First-principles data

Formula & Space group & Case & Functional & Remark & Result \\
\hline
clean (0001) surface of ruthenium & - & reaction MoCl5 → MoCl4* + Cl* at a full inhibitor layer of aniline (bound by aniline → C6H6N* + ½ H2; 1.9 per nm²), less one molecule per cell,, 1.57 nm² supercell, gas pressure 10 Pa & transition-state theory on rev-vdW-DF2//r2SCAN+rVV10 & not checked against measurements; an unconfirmed saddle; its electronic state is in doubt; other bonds change too; with estimated vibrations & log10 of the reverse rate constant in s⁻¹ (400 °C) 8.1 \\
formation of [Rh(SiH$_{2}$Cl)(acac)Cl] from [Rh(acac)] and SiH$_{2}$Cl$_{2}$ by gas-phase oxidative addition & - & acac: acetylacetonate & r2SCAN-D4//ωB97X-D3(BJ) & the same calculation in ωB97M-V missed its lab check on transition metals' reaction enthalpies; a ground state's spin is unsure & reaction enthalpy at 298 K -202.4 kJ/mol \\
the reaction Ru(tmm)* → Ru* + tmm* on Al-terminated RuAl(100) & - & tmm: trimethylenemethane & rev-vdW-DF2 & this method puts whole depositions too far uphill & reaction energy (each species adsorbed separately) 0.10 eV \\
ZnEt2 adsorbed on fluorinated α-Al2O3(0001), with 15.3 bridging F per nm² & - & coverage 0.73 per nm², intact & r2SCAN+rVV10 & not checked against measurements & adsorption energy (negative if bound) -0.41 eV \\
an interstitial N2 molecule in amorphous Ga-Zn oxide (Ga:Zn = 5:1) & - & charge 0, as an N2 molecule, with N bonded to no metal, and N bonded to no metal & r2SCAN & a learned potential made the glass & N-N bond length 1.094 Å; highest harmonic wavenumber of the defect's atoms, with the host held 2387 cm-1; mean Bader charge of that N -0.04 e \\
non-crystalline In–Ga–Zn oxide with [In]:[Ga]:[Zn] = 2:3:1 & - & In atom (neighbours O at 2.04, 2.06, 2.06, 2.13 and 2.64 Å; nearest metal Zn at 2.81 Å; 4.97 Å from the defect) at an O vacancy (charge +1; the missing O was bonded to 2 In and 1 Ga; nearest metals Ga at 1.8 Å, In at 2.5 Å, In at 2.5 Å, Zn at 2.9 Å and Ga at 3.0 Å) & r2SCAN & a learned potential made the glass; it may ionize in a larger cell; this form is never the stable one in HSE06 & net s spin on the atom (in its PAW sphere) 0.010 electrons; net p spin on the atom (in its PAW sphere) 0.005 electrons; net d spin on the atom (in its PAW sphere) 0.000 electrons \\
magnesia & - & point defect $\mathrm{Au_{Mg}}$, lowest-energy configuration for each charge state & DD-r2SCAN & not checked against measurements & transition level above valence band (0/-1) 4.62 eV; pressure coefficient of the transition level's height above the valence band (0/-1) 28 meV/GPa; pressure coefficient of the transition level's depth below the conduction band (0/-1) 37 meV/GPa \\
tetragonal (P42/nmc) ZrO2 with Sc on 12.5% of the cation sites and compensating vacancies on 3.12% of the O sites & - & stress-free, one quasi-random Zr28Sc4O62 cell & PBEsol & the same calculation in r2SCAN+rVV10 missed its lab check & mean static permittivity (at fixed strain) 41.2; lowest principal static permittivity (at fixed strain) 22.7; middle principal static permittivity (at fixed strain) 46.4; highest principal static permittivity (at fixed strain) 54.4 \\
the reaction Ti(C6H6)* → Ti* + C6H6* on Al-terminated Al3Ti(110) & - & - & harmonic transition-state theory on optB88-vdW//rev-vdW-DF2 & the same calculation in rev-vdW-DF2 missed its lab check on barriers; the saddle has no imaginary mode on a rigid slab & log10 of the forward rate constant in s⁻¹ (200 °C) -9.4; log10 of the forward rate constant in s⁻¹ (300 °C) -5.4; log10 of the forward rate constant in s⁻¹ (400 °C) -2.5; log10 of the backward rate constant in s⁻¹ (300 °C, per site at unit coverages) 8.6 \\
gaseous GeHI3 & - & name: triiodogermane & binary-encounter-Bethe (BEB) theory on Hartree-Fock orbitals with an ωB97M-V threshold & not checked against measurements & total electron-impact ionization cross section at 70 eV 18.4 Å²; total electron-impact ionization cross section at 100 eV 16.7 Å²; total electron-impact ionization cross section at 200 eV 12.1 Å²; total electron-impact ionization cross section at 500 eV 6.56 Å²; total electron-impact ionization cross section at 1000 eV 3.86 Å² \\
β-Ga2O3 & C2/m & As on O's site, threefold (two tetrahedral Ga neighbors) O site, charge -1, As relaxed off the site, no free-carrier scattering, 1e20 defects/cm³, 300 K, relaxation-time approximation & PBEsol (partly with r2SCAN force constants) + T-matrix and Boltzmann transport & the same calculation in r2SCAN missed its lab check on dopants that give free carriers; the defect's scattering is probably a little low & phonon frequency (below which 50% of the heat is carried) 1.9 THz; phonon mean free path (below which 50% of the heat is carried) 78 nm \\
bare (100) face of TiN vs. amorphous SiO$_{2}$ with 4.1 OH per nm² & - & initial uptake of bis(cyclopentadienyl)ruthenium after the inhibitor acetylacetone (enol) (100 Pa; a layer with a one-molecule gap in each cell wherever it stays), precursor pressure of 10 Pa & transition-state theory on r2SCAN+rVV10 (no better than guessing on published processes) & this method missed its lab check on sticking probabilities; first steps on ideal surfaces, not a film's selectivity; one patch of a glass that a learned potential made; the limits are for a further step that takes 1 s or no time; the slab has a lower form; this approach missed its lab check on selectivity; uptake on TiN(100) may be too low & lower limit of log10 of the uptake rate on TiN(100) over that on SiO2 (150 °C) -12.3; lower limit of log10 of the uptake rate on TiN(100) over that on SiO2 (250 °C) -13.1; lower limit of log10 of the uptake rate on TiN(100) over that on SiO2 (350 °C) -13.7; upper limit of log10 of the uptake rate on TiN(100) over that on SiO2 (150 °C) -5.3; upper limit of log10 of the uptake rate on TiN(100) over that on SiO2 (250 °C) -5.1; upper limit of log10 of the uptake rate on TiN(100) over that on SiO2 (350 °C) -4.9 \\